Calculated properties

GeMe(tBu)(NMe2)2, 120 °C by PySCF (B3LYP, small basis) → saddle energy on oxide 0.41 eV, reaction energy on oxide -0.69 eV, log10 of the selectivity for oxide 13.4
AgGeCl₃ [R3, no. 146] by r2SCAN+rVV10 → formation energy -0.79 eV/atom
SnS with 10% SnSe, doped with 10^18.55 cm⁻³ Na, grown at 400 °C with anion share 0.85 by VASP (PBEsol) (remark: an upper limit) → log10 of the compensating charge per cm³ 12
LaIr₃Si₂ [P6/mmm, no. 191] by r2SCAN+rVV10 → formation energy -1.00 eV/atom
YZnAsO [R3̄m, no. 166] by r2SCAN → net magnetic moment 0.00 μB/atom
sodium-doped SnS with a dopant concentration of 10^19.11 cm⁻³, grown at 390 °C and anion share 1 by our DFT code (r2SCAN) → log10 of the holes per cm³ 19.78, acceptor level 0.00141 eV, supersaturation -0.271 eV
Ca₆TeO₆(O₂)₃ [R3̄, no. 148] by r2SCAN → density 3.61 g/cm³, energy above competing phases 102 meV/atom, cohesive energy 4.87 eV/atom
ZrNbTe₄ [C2/m, no. 12] by r2SCAN+rVV10 → exfoliation energy 23.3 meV/Å²
Cu2Al3 [P-3m1], (11-20) surface by r2SCAN → surface energy 1.08 J/m2
Ca₂Au₂Pb [P4/mbm, no. 127], (201) slab by PBE → surface energy 0.59 J/m2
Mg(NH₂)₂ [I4̄2d, no. 122], (101) slab by r2SCAN+rVV10 (remark: may be polar) → surface energy 0.75 J/m2
α-Pb₃V₂O₈ [C2, no. 5] by r2SCAN → net magnetic moment 0.00 μB/atom
PdCd [P4/mmm, no. 123], (100) slab by r2SCAN → surface energy 1.30 J/m2
Nd3CuAl5 [P-62m] by r2SCAN → density 5.16 g/cm³, energy above competing phases 31 meV/atom, states at Fermi level 0.47 per eV per atom
ScNbO₄ [I4₁/a, no. 88] by r2SCAN → electronic permittivity 5.32, lowest optical vibration at Γ -91 cm⁻¹, highest vibration at Γ, with the longitudinal shift 835 cm⁻¹
NiAs-type NbS, (101̄2) slab by PBE → surface energy 0.95 J/m2